{"compound": "LiI", "space_group": "Fm-3m", "method": "rev-vdW-DF2", "zone-centre transverse optical phonon frequency [1/cm]": 145, "experimental value": "zone-centre TO phonon = 144 cm⁻¹ (NaCl structure)"}
{"compound": "wolframite-type ScTaO4", "space_group": "P2/c", "system": "W on Ta's site", "method": "r2SCAN with HSE06 band edges", "E(−2/−3) - E_VBM [eV]": 5.13, "E_CBM - E(−2/−3) [eV]": 0.67}
{"compound": "tetragonal CrNi2Ir", "space_group": "I-4m2", "method": "r2SCAN", "principal EFG component Vzz at the Ir site [×10²¹ V/m²]": 0.73, "EFG asymmetry parameter η at the Ir site": 0.29}
{"compound": "Y2Ni4IrGe3", "space_group": "P-4m2", "system": "193Ir Mössbauer spectrum", "method": "r2SCAN", "Ir quadrupole splitting [mm/s]": -1.22, "principal EFG component Vzz at the Ir site [×10²¹ V/m²]": -7.94, "EFG asymmetry parameter η at the Ir site": 0.00}
{"compound": "P63/mmc MoTe2(0001) on F-43m BAs(111)B", "method": "r2SCAN+rVV10", "interface dipole [eV]": -0.85}
{"compound": "tetragonal CoNi2PtN", "space_group": "P4/mmm", "method": "r2SCAN + spin-orbit coupling", "μ_orb of Pt (spins ∥ [110]) [Bohr magnetons]": 0.120, "μ_orb of N (spins ∥ [110]) [Bohr magnetons]": 0.005}
{"compound": "matlockite-type terbium oxychloride", "method": "r2SCAN", "percentage of the total Raman spectral area in the strongest line": 34}
{"compound": "trigonal CaMn2Sb2", "space_group": "P-3m1", "method": "r2SCAN + spin-orbit coupling", "local orbital moment on Mn for spin quantisation along the c axis [Bohr magnetons]": 0.011, "orbital magnetic moment of manganese with spins along the a axis [Bohr magnetons]": 0.029}
{"compound": "trigonal TiTaNb", "space_group": "P3m1", "method": "r2SCAN", "universal elastic anisotropy (AU)": 0.22}
{"compound": "rhombohedral La3Ni7Ru2", "space_group": "R-3m", "method": "r2SCAN", "shear elastic modulus [GPa]": 48.3, "universal elastic anisotropy (AU)": 0.14}
{"compound": "trigonal germanium monosulfide (GeS)", "space_group": "P3m1", "method": "r2SCAN+rVV10", "per-axis rms displacement of Ge atoms from equilibrium at 0 K [Å]": 0.050, "per-axis rms displacement of S atoms from equilibrium at 0 K [Å]": 0.057}
{"compound": "Sr3SF3", "space_group": "R-3", "method": "r2SCAN shifted to the HSE06 gap", "RI at 589 nm": 1.93}